HSE06 run on Ca5PdAu4 intermetallic (#123) (remark: doubtful) finished: near-Fermi-level density of states (DOS, window half-width ≈ 0.2 eV) = 0.532 states/eV per atom
r2SCAN run on barium silver silicide Ba2AgSi (#160), (11-20) facet, 4.6 Å film (remark: doubtful) finished: near-Fermi-level density of states (DOS, window half-width ≈ 0.2 eV) = 0.666 states/eV per atom
PBEsol run on Ti2W3 intermetallic, film, in (0001) orientation,, about 9 Å thick ({111} on the underlying cubic axes), with Al for the outermost Ti finished: near-Fermi-level density of states (DOS, window half-width ≈ 0.2 eV) = 1.069 states/eV per atom
HSEsol run on WGe2 (I4/mmm) finished: near-Fermi-level density of states (DOS, window half-width ≈ 0.2 eV) = 0.119 states/eV per atom
r2SCAN run on SrLa5Ag6 (Cmmm), (100) surface, 8.0 Å film finished: near-Fermi-level density of states (DOS, window half-width ≈ 0.2 eV) = 0.956 states/eV per atom
TM run on MoGeSi (#123) finished: near-Fermi-level density of states (DOS, window half-width ≈ 0.2 eV) = 0.120 states/eV per atom
HISS run on Ca3ZrPd4 intermetallic (#123), (110) facet, 4.8 Å film finished: near-Fermi-level density of states (DOS, window half-width ≈ 0.2 eV) = 0.428 states/eV per atom
HSE06 run on MoSi2-type Au2Al (I4/mmm), (101) surface, 6.2 Å film finished: near-Fermi-level density of states (DOS, window half-width ≈ 0.2 eV) = 0.288 states/eV per atom
TM run on PtPd6Ag2 intermetallic (#12), (100) facet, 12.4 Å film finished: near-Fermi-level density of states (DOS, window half-width ≈ 0.2 eV) = 1.469 states/eV per atom
r²SCAN+SOC run on Au8Sn (I4/mmm), (001) surface, 8.2 Å film (remark: doubtful) finished: near-Fermi-level density of states (DOS, window half-width ≈ 0.2 eV) = 0.265 states/eV per atom
HISS run on CaNi2Ga intermetallic (#194), (10-10) facet, 10.6 Å film (remark: doubtful) finished: near-Fermi-level density of states (DOS, window half-width ≈ 0.2 eV) = 0.572 states/eV per atom
LDA run on Hf2CSn(11-20) (#160), 6.6 Å film finished: near-Fermi-level density of states (DOS, window half-width ≈ 0.2 eV) = 0.758 states/eV per atom
r²SCAN+rVV10 run on ScFeAl2 (P4/mmm) finished: near-Fermi-level density of states (DOS, window half-width ≈ 0.2 eV) = 0.417 states/eV per atom, mean Fermi speed = 4.268 10⁵ m/s, spin polarisation near the Fermi level = 4.52 %, highest spin moment of any atom = 2.331 μB
BEEF-vdW run on iridium nickel oxide Ir2NiO6 (#136), (001) facet, 18.5 Å film finished: near-Fermi-level density of states (DOS, window half-width ≈ 0.2 eV) = 0.557 states/eV per atom, spin polarisation near the Fermi level = 7.15 %, highest spin moment of any atom = 1.310 μB
r2SCAN run on NiPt intermetallic (#141), (001) facet, 7.6 Å film finished: near-Fermi-level density of states (DOS, window half-width ≈ 0.2 eV) = 1.166 states/eV per atom, spin polarisation near the Fermi level = -71.06 %, highest spin moment of any atom = 1.024 μB
vdW-DF run on MnFe3PtPd intermetallic (#25), (110) facet, 6.4 Å film finished: near-Fermi-level density of states (DOS, window half-width ≈ 0.2 eV) = 0.878 states/eV per atom, spin polarisation near the Fermi level = -63.11 %, highest spin moment of any atom = 3.890 μB